When Y4AsS3 (I4/mmm) is calculated with r²SCAN, the Y 4d PDOS per atom integrated over occupied states is 2.1, the As 4s PDOS per atom integrated over occupied states is 1.5, the barycentre of the filled part of the As 4s band referenced to the Fermi energy is -11.76 eV, the As 4p PDOS per atom integrated over occupied states is 3.9, the barycentre of the filled part of the As 4p band referenced to the Fermi energy is -3.58 eV and the S 3p PDOS per atom integrated over occupied states is 4.7.
We ran r2SCAN+rVV10 on AlSe2H (Pma2) and found that its Al 3p PDOS per atom integrated over occupied states is 1.6, its H 1s PDOS per atom integrated over occupied states is 0.7, its DOS-weighted average of E − E_VBM over occupied H 1s states is -4.99 eV, its Se 4p PDOS per atom integrated over occupied states is 4.5 and its DOS-weighted average of E − E_VBM over occupied Se 4p states is -2.36 eV.
We ran r²SCAN on ZnIr2Zr (Fm-3m) and found that its Zr 4d PDOS per atom integrated over occupied states is 3.1, its barycentre of the filled part of the Zr 4d band referenced to the Fermi energy is -3.70 eV, its Ir 5d PDOS per atom integrated over occupied states is 8.1, its barycentre of the filled part of the Ir 5d band referenced to the Fermi energy is -3.28 eV, its Zn 3d PDOS per atom integrated over occupied states is 10 and its barycentre of the filled part of the Zn 3d band referenced to the Fermi energy is -7.45 eV.
We ran r2SCAN+rVV10 on Fe3Fr2S4 (Ibam) and found that its Fe 3d PDOS per atom integrated over occupied states is 6.5, its DOS-weighted average of E − E_VBM over occupied Fe 3d states is -3.39 eV, its S 3p PDOS per atom integrated over occupied states is 5.0 and its DOS-weighted average of E − E_VBM over occupied S 3p states is -3.98 eV.
We ran r2SCAN+rVV10 on CrPtTe4 (P2/m) and found that its Te 5p PDOS per atom integrated over occupied states is 4.2 and its barycentre of the filled part of the Te 5p band referenced to the Fermi energy is -2.97 eV.
We ran r²SCAN on PtRh5Mn6 (Immm) and found that its Mn 3d PDOS per atom integrated over occupied states is 5.5, its barycentre of the filled part of the Mn 3d band referenced to the Fermi energy is -2.78 eV, its Rh 4d PDOS per atom integrated over occupied states is 8.5, its barycentre of the filled part of the Rh 4d band referenced to the Fermi energy is -2.57 eV, its Pt 5d PDOS per atom integrated over occupied states is 9.1 and its barycentre of the filled part of the Pt 5d band referenced to the Fermi energy is -3.77 eV.
We ran r²SCAN on ReMg3N4 (Pmn2_1) and found that its Re 5d PDOS per atom integrated over occupied states is 4.5, its DOS-weighted average of E − E_VBM over occupied Re 5d states is -6.51 eV, its N 2p PDOS per atom integrated over occupied states is 4.6 and its DOS-weighted average of E − E_VBM over occupied N 2p states is -5.15 eV.
When Zn11AgLa (C2/m) is calculated with r²SCAN, the La 5d PDOS per atom integrated over occupied states is 3.4, the barycentre of the filled part of the La 5d band referenced to the Fermi energy is -2.03 eV, the La 4f PDOS per atom integrated over occupied states is 0.2, the barycentre of the filled part of the La 4f band referenced to the Fermi energy is -1.85 eV, the Ag 4d PDOS per atom integrated over occupied states is 9.8 and the barycentre of the filled part of the Ag 4d band referenced to the Fermi energy is -5.58 eV.
When C4H8O8V (Aea2) is calculated with r2SCAN+U+rVV10, the V 3d PDOS per atom integrated over occupied states is 3.0, the DOS-weighted average of E − E_VBM over occupied V 3d states is -2.86 eV, the H 1s PDOS per atom integrated over occupied states is 0.5, the DOS-weighted average of E − E_VBM over occupied H 1s states is -6.84 eV, the C 2p PDOS per atom integrated over occupied states is 2.2 and the DOS-weighted average of E − E_VBM over occupied C 2p states is -6.56 eV.
We ran r²SCAN on GaCuAu2 (Amm2) and found that its Au 5d PDOS per atom integrated over occupied states is 9.7, its barycentre of the filled part of the Au 5d band referenced to the Fermi energy is -5.12 eV, its Cu 3d PDOS per atom integrated over occupied states is 9.8, its barycentre of the filled part of the Cu 3d band referenced to the Fermi energy is -2.73 eV, its Ga 4s PDOS per atom integrated over occupied states is 1.3 and its barycentre of the filled part of the Ga 4s band referenced to the Fermi energy is -7.02 eV.
We ran r²SCAN on SnIr2SrSb (P4/nmm) and found that its Ir 5d PDOS per atom integrated over occupied states is 8.3, its barycentre of the filled part of the Ir 5d band referenced to the Fermi energy is -2.76 eV, its Sn 5s PDOS per atom integrated over occupied states is 1.4, its barycentre of the filled part of the Sn 5s band referenced to the Fermi energy is -7.97 eV, its Sn 5p PDOS per atom integrated over occupied states is 2.8 and its barycentre of the filled part of the Sn 5p band referenced to the Fermi energy is -3.58 eV.
We ran r2SCAN+rVV10 on Cd3In4Cl10 (I4/mmm) and found that its Cd 4d PDOS per atom integrated over occupied states is 10, its DOS-weighted average of E − E_VBM over occupied Cd 4d states is -7.43 eV, its In 5s PDOS per atom integrated over occupied states is 2.0, its DOS-weighted average of E − E_VBM over occupied In 5s states is -1.89 eV, its In 5p PDOS per atom integrated over occupied states is 0.7 and its Cl 3p PDOS per atom integrated over occupied states is 5.6.
We ran r²SCAN on AlRbF4 (P4/mbm) and found that its Rb 4p PDOS per atom integrated over occupied states is 6.0, its DOS-weighted average of E − E_VBM over occupied Rb 4p states is -6.73 eV, its Al 3p PDOS per atom integrated over occupied states is 0.5, its DOS-weighted average of E − E_VBM over occupied Al 3p states is -3.45 eV, its F 2p PDOS per atom integrated over occupied states is 5.7 and its DOS-weighted average of E − E_VBM over occupied F 2p states is -1.67 eV.
When AuCo8 (I4/mmm) is calculated with r²SCAN, the Co 3d PDOS per atom integrated over occupied states is 7.8, the barycentre of the filled part of the Co 3d band referenced to the Fermi energy is -2.79 eV, the Au 5d PDOS per atom integrated over occupied states is 9.6 and the barycentre of the filled part of the Au 5d band referenced to the Fermi energy is -5.70 eV.
When SnZrF6 (Fm-3m) is calculated with r²SCAN, the Zr 4d PDOS per atom integrated over occupied states is 1.5, the DOS-weighted average of E − E_VBM over occupied Zr 4d states is -4.80 eV, the Sn 5s PDOS per atom integrated over occupied states is 1.9, the DOS-weighted average of E − E_VBM over occupied Sn 5s states is -2.78 eV, the Sn 5p PDOS per atom integrated over occupied states is 0.6 and the DOS-weighted average of E − E_VBM over occupied Sn 5p states is -4.92 eV.
We ran r²SCAN on Rh2SrSi (Pmmn) and found that its Rh 4d PDOS per atom integrated over occupied states is 8.6, its barycentre of the filled part of the Rh 4d band referenced to the Fermi energy is -2.18 eV, its Si 3p PDOS per atom integrated over occupied states is 2.8 and its barycentre of the filled part of the Si 3p band referenced to the Fermi energy is -3.57 eV.